RbK2WS4 [I-42m]; PET-MAD-S 1.6 (machine-learned potential) (remark: doubtful: the cell and its end members may not have kept one structure); enthalpy of mixing ΔH_mix from the I-43m end members K₃WS₄ and Rb₃WS₄: 1.465 meV/atom